DFT results

1. PbSc2GeO6 (R3): HSE06 (remark: doubtful: it includes the strain energy of another functional's geometry) ΔHf -2.52 eV per atom
2. TiTa2Si2 (titanium tantalum silicide) (P4/mbm): SOGGA11 ΔHf -0.59 eV per atom
3. WVC2 (Pmm2): r2SCAN-L ΔHf -0.17 eV per atom
4. BaMgCu (P-6m2): PET-OMAD-S (machine-learned potential) ΔHf 0.07 eV per atom
5. Al4BAs3Sb2 (R3m): WC (remark: doubtful: it includes the strain energy of another functional's geometry) ΔHf -0.05 eV per atom
6. LaRh2Ge2 (lanthanum rhodium germanide) (I4/mmm): mBEEF (remark: doubtful: it includes the strain energy of another functional's geometry) ΔHf -1.04 eV per atom
7. ordered ZnSn0.5Ge0.5P2 (I-4): LDA ΔHf -0.19 eV per atom
8. Au2ZnSiO4 (I-4): HSE06 ΔHf -1.14 eV per atom
9. Fe7Al2 intermetallic (P-3m1): PBEsol ΔHf -0.18 eV per atom
10. Co2Ni4In2BC (I4/mmm): PBEsol ΔHf -0.14 eV per atom
11. ScPtRhIn intermetallic (F-43m): MACE-MPA-0 (machine-learned potential) ΔHf -0.87 eV per atom
12. BaPO3 (Fm-3m): vdW-DF2 ΔHf -2.09 eV per atom
13. SrZn2SnGe (strontium zinc tin germanide) (I4mm): LDA ΔHf -0.34 eV per atom
14. YCuIn (P63/mmc): PBEsol ΔHf -0.40 eV per atom
15. VCr7 (Pm-3): r²SCAN ΔHf 0.32 eV per atom
16. RbCdYBr6 (rubidium cadmium yttrium bromide) (P312): PET-MAD-S 1.6 (machine-learned potential) ΔHf -1.90 eV per atom
17. PtPdIn (C2/m): MACE-MPA-0 (machine-learned potential) ΔHf -0.46 eV per atom
18. Sr2AgAl intermetallic (P4/mmm): HSE06 (remark: doubtful: it includes the strain energy of another functional's geometry) ΔHf -0.13 eV per atom
19. ordered GaAs0.75Sb0.25 (I-42m): BEEF-vdW ΔHf -0.29 eV per atom
20. ordered PbSn2Se2.5Te0.5 (P3m1): r²SCAN ΔHf -0.47 eV per atom
21. Hf3Co intermetallic (P4/mmm): r²SCAN ΔHf -0.09 eV per atom
22. SrCu2Sn2 intermetallic (C2/m): SG4 ΔHf -0.40 eV per atom
23. BaO4 (barium oxide) (C2/c): HSE06 ΔHf -0.84 eV per atom
24. SrGa2H2 (strontium gallium hydride) (P-3m1): PET-OMat-S (machine-learned potential) ΔHf -0.41 eV per atom